Calculated properties

Within rev-vdW-DF2, Mo(N(CH3)2)4 adsorbed on Mo(110) precovered with 14.3 Si per nm² (1.75 nm² cell) (remark: includes a transfer of charge that depends on the cell, and is probably overstated) is found to have a longest intra-adsorbate Mo-N bond length of 1.95 Å and an internal C-N bond length of the adsorbate of 1.46 Å.
Within rev-vdW-DF2, Mo((CH3)3CN)2(CH3NCH2)(N(CH3)2) adsorbed on Si-terminated Mo5Si3(110) is found to have a longest intra-adsorbate Mo-N bond length of 2.30 Å, a longest intra-adsorbate C-N bond length of 1.53 Å and a longest intra-adsorbate C-C bond length of 1.54 Å.